First-principles data

We ran PBE+D3(BJ) on BiSbSe2Te [C2/m] and found that its mean spacing of the layers is 9.606 Å.

When NbWS2Te2 [Cm] is calculated with r²SCAN+D3(BJ), the mean spacing of the layers is 6.417 Å.

When ordered W0.5Mo0.5O3 [Pm] is calculated with rVV10, the mean spacing of the layers is 7.090 Å.

We ran PBE+D3(BJ) on W2MoS3Se3 [Cm] and found that its mean spacing of the layers is 6.236 Å.